First-principles data

K₃TaBi₂O₉ (No. 123) (on the lattice of K3TaNb2O9) was studied in PBEsol (remark: doubtful), where its density of states within about 0.4 eV of the Fermi energy equals 0.095 states/eV per atom.

Au5Pd3Sn8 (P-3m1) was studied in PBE, where its density of states within about 0.4 eV of the Fermi energy equals 0.374 states/eV per atom.